First-principles data

Compound & Symmetry & Functional & net magnetization [μB per atom] \\
\hline
CoCu & P6$_3$/mmc & GGA-PBEsol & 0.77 \\